Computed values

formula	space group	case	theory	remark	density of states within about 0.2 eV of the Fermi level [states/eV per atom]	energy relative to the unstrained cell [meV/atom]	uniaxial stress, positive in tension [GPa]
Nb2CrSe4	C2/m	+1% uniaxial strain along [100]	DFT (PBEsol)	doubtful	0.861	0.789	1.498